rhombohedral TiTaSi2 [R-3m], (11-20) face, 7.2 Å thin film / GGA-PBE / work function φ 4.52 eV
rhombohedral Sc5N4P [R-3m], sulfur atom occupying a nitrogen lattice site (site 1 of 2), 1 in every 16 substituted / MACE-MPA-0 (machine-learned potential) / substitution energy 0.93 eV
monoclinic HfZrNbN3 [C2] / SevenNet-0 (machine-learned potential) / volume per atom 11.7 Å³ per atom
C14 Laves phase CaLi2 [P63/mmc], (10-10) face, 15.9 Å thin film / PET-MAD-S 1.6 (machine-learned potential) / surface energy γ 0.53 J/m^2